DFT results

NiCu$_2$Al$_4$ (I4/mmm) by r2SCAN+rVV10 → electronic density of states near the Fermi level (within about 0.4 eV) 0.230 states/eV per atom
NbPt$_{12}$Zn$_3$ (P4/mmm), neutral point defect $\mathrm{Pt_{Zn}}$ (site 2 of 2), 32-atom cell, from the pure elements by r2SCAN+SOC (remark: doubtful: it includes the strain energy of another functional's geometry) → formation enthalpy 1.55 eV